LaPd$_4$Se$_2$ (P4$_2$/mnm, tetragonal), K incorporated on the La sublattice (K$_{La}$), 1 in every 4 substituted; DFT-PBEsol; density of states within about 0.4 eV of the Fermi level: 0.539 states/eV per atom
BaLaTi$_2$O$_5$ (P4/mmm, tetragonal), Hf incorporated on the Ba sublattice (Hf$_{Ba}$), 1 in every 4 substituted; DFT-r2SCAN; density of states within about 0.4 eV of the Fermi level: 0.486 states/eV per atom
YMn2Ge2 (I4/mmm), neutral Y self-interstitial, supercell of 25 atoms; DFT-r2SCAN; density of states within about 0.4 eV of the Fermi level: 0.509 states/eV per atom; spin polarisation near the Fermi level: -32.24 %; net spin moment of the cell: 33.19 μB; largest spin moment on one atom: 3.662 μB
WSi$_4$C$_5$ (P3m1, trigonal), Ge incorporated on the Si sublattice (Ge$_{Si}$) (site 2 of 4), 1 in every 16 substituted; DFT-r2SCAN; density of states within about 0.4 eV of the Fermi level: 0.186 states/eV per atom
Ge$_7$C (Pmm2, orthorhombic), P incorporated on the Ge sublattice (P$_{Ge}$) (site 2 of 5), doped with 14.3% phosphorus; DFT-PBEsol; density of states within about 0.4 eV of the Fermi level: 0.206 states/eV per atom
Mg5Sc4 (I4/mmm); r2SCAN+SOC; density of states within about 0.4 eV of the Fermi level: 0.914 states/eV per atom
Fe$_6$PdNi$_5$ (Cmmm, orthorhombic), neutral O in an interstitial position (O$_{i}$), 36 atoms/cell; DFT-HSE06; density of states within about 0.4 eV of the Fermi level: 0.356 states/eV per atom; spin polarisation near the Fermi level: -40.98 %; largest spin moment on one atom: 3.341 μB
YCu$_{11}$Zn (P-1, triclinic), neutral vacancy on the Cu sublattice (V$_{Cu}$) (next to 8 Cu and 2 Zn), 26 atoms/cell; DFT (LDA); density of states within about 0.4 eV of the Fermi level: 0.377 states/eV per atom
Hf$_2$Zr$_5$C$_7$ (R-3m, rhombohedral); DFT-PBEsol; density of states within about 0.4 eV of the Fermi level: 0.158 states/eV per atom
A15 Nb3Si (Pm-3n); DFT (LDA); density of states within about 0.4 eV of the Fermi level: 1.096 states/eV per atom
1T-TaS$_2$, O incorporated on the S sublattice (O$_{S}$), doped with 25% oxygen; HSEsol+SOC; density of states within about 0.4 eV of the Fermi level: 0.472 states/eV per atom
Ti$_2$V$_2$Si$_3$ (C2/m, monoclinic); DFT-PBEsol; density of states within about 0.4 eV of the Fermi level: 0.647 states/eV per atom
Mo$_3$Ir (Pm-3n, cubic); r2SCAN+SOC; density of states within about 0.4 eV of the Fermi level: 1.036 states/eV per atom
MgTi$_5$N$_6$ (C2/m, monoclinic); HSEsol; density of states within about 0.4 eV of the Fermi level: 0.242 states/eV per atom
Zr$_6$RhSb$_2$ (P31m, trigonal); optB88-vdW; density of states within about 0.4 eV of the Fermi level: 0.860 states/eV per atom
CaPd4Ga6 (P-6m2), Au substituting for Pd (9-fold site), 1 in 12; DFT-HSE06; density of states within about 0.4 eV of the Fermi level: 0.291 states/eV per atom